Simulation summary

1. AlIrTa<sub>2</sub>O<sub>8</sub> [Cmm2]: HSE06 net spin moment 0.00 μB per atom